## K2Pt3Te4 (space group Fmmm)
r2SCAN+rVV10 results
electron effective mass m*: 0.53 mₑ